Calculated properties

At the r²SCAN level, a Ga atom (bonded to 4 O at 1.80 to 1.89 Å) in amorphous InGaZnO4 of low density (5.24 g/cm³) (defect-free, quenched sample 5) (remark: such values missed their lab check; a learned potential made the glass) shows a gallium-71 quadrupolar coupling C_Q of -14.7 MHz and a quadrupolar asymmetry of 0.69.